* Ta3Cu5 in P4/mmm, +0.8% (001) biaxial strain: DFT-r2SCAN (remark: doubtful) strain energy E_s 1.291 meV/atom
* MgZn2O3 in I-4m2, -1% (110) biaxial strain: DFT (LDA) strain energy E_s 0.749 meV/atom, mean in-plane stress (negative in compression) -1.056 GPa
* AgHgSI in Pmma, +2.4% (001) biaxial strain: PET-OMat-S (machine-learned potential) strain energy E_s 2.944 meV/atom, mean in-plane stress (negative in compression) 0.641 GPa
* FeTi2S4 in F-43m, +3% biaxial strain in (111), no Poisson relaxation: PET-OMat-S (machine-learned potential) strain energy E_s 16.43 meV/atom, mean in-plane stress (negative in compression) 4.741 GPa
* CsCl-type RhIn in Pm-3m, +1% biaxial strain in the (110) plane, other dimensions held: SevenNet-0 (machine-learned potential) strain energy E_s 3.514 meV/atom, mean in-plane stress (negative in compression) 3.210 GPa
* C13H10N4Te5 in C2, -0.75% (010) biaxial strain: PET-OMAD-S+D3(BJ) (machine-learned potential) (remark: doubtful: it relaxed to a cell whose proportions differ from the given one's by over 8%) strain energy E_s 0.196 meV/atom, mean in-plane stress (negative in compression) -0.310 GPa
* InAl3P4 in Amm2, -1% biaxial strain in the (100) plane: WC strain energy E_s 2.150 meV/atom, mean in-plane stress (negative in compression) -1.584 GPa
* YCo5 in P6/mmm, +1.5% uniaxial strain along [11-20], other dimensions held: PET-OMat-S (machine-learned potential) strain energy E_s 1.750 meV/atom, axial stress under uniaxial loading (tensile positive) 2.666 GPa